formula	case	method	kinetic energy of the SiH2 along the normal (at 139.02 fs) [eV]
initially bare Si(100), with buckled dimers (p(2×2)), then modified (added HBr: 5.1 per nm²)	recoil ejection of SiH2 from the surface, kick along the outward normal to the group SiH2 as a whole, which has 2 Si-Si bonds to the surface and whose Si lies 2.05 Å below the highest atom, 1.18 nm² cell at 0 K, one trajectory after a recoil of 6.18 eV	r2SCAN molecular dynamics	0.33